DFT results

According to r2SCAN, monoclinic PtS8Ti4 (C2/m) has a states at the Fermi level of 0.24 per eV per atom.
According to r2SCAN, In2Ga6Al (Cmmm) has a mean Bader basin volume (In) of 22.9 Å³, a mean Bader basin volume (Ga) of 21.3 Å³ and a mean Bader basin volume (Al) of 10.9 Å³.
At the r2SCAN level, cubic La6Mg2N (Fm-3m) shows a mean Bader basin volume (La) of 33.4 Å³, a mean Bader basin volume (Mg) of 34.0 Å³ and a mean Bader basin volume (N) of 13.7 Å³.
At the r2SCAN level, monoclinic HgK2Np3O12 (C2/m) shows a net spin moment (with spin-orbit coupling) of 0.95 μB per formula unit.